DFT results

diamond cubic silicon, Ag(Si), charge +1, spin 1, about Cs symmetry, nucleus: Si with 4 Si at 2.35 to 2.36 Å, 5.84 Å from the atom with the most spin, mean of 4 alike; PBEsol on HSE06 geometries (remark: the ground state is unsure; the isotropic part lacks core polarization); ²⁹Si isotropic hyperfine coupling constant: -3.44 MHz; ²⁹Si dipolar hyperfine coupling T (A∥ = a_iso + 2T): -1.15 MHz
4H-silicon carbide, O(i)-Ti(Si) complex, 4H polytype, charge -1, spin 1/2, on the quasi-cubic site of Si, about Cs symmetry, nucleus: Si with 4 C at 1.87 to 1.89 Å, 5.21 Å from the atom with the most spin; PBEsol on HSE06 geometries (remark: this charge is never the stable one; sensitive to the k-mesh; rough, as it's sensitive to the k-mesh; the isotropic part lacks core polarization); ²⁹Si isotropic hyperfine coupling constant: -17.6 MHz; ²⁹Si dipolar hyperfine coupling T (A∥ = a_iso + 2T): -0.66 MHz